{"compound": "Sn3Si5", "space_group": "C2/c, monoclinic", "method": "GFN1-xTB (tight binding)", "remark": "without LO-TO splitting", "highest zone-center phonon [cm⁻¹]": 505}
{"compound": "InS (indium monosulfide)", "system": "isolated sheet, both in-plane lattice constants changed by -1.5%", "method": "GGA-PBEsol", "remark": "without LO-TO splitting", "highest zone-center phonon [cm⁻¹]": 301}
{"compound": "MoSTe", "space_group": "R3m, rhombohedral", "system": "-2.4% biaxial (0001) strain at constant perpendicular cell length", "method": "optB88-vdW", "remark": "without LO-TO splitting", "highest zone-center phonon [cm⁻¹]": 408}
{"compound": "La2RuCoO6", "space_group": "Fm-3m, cubic", "method": "DFT-LDA", "remark": "without LO-TO splitting", "highest zone-center phonon [cm⁻¹]": 674}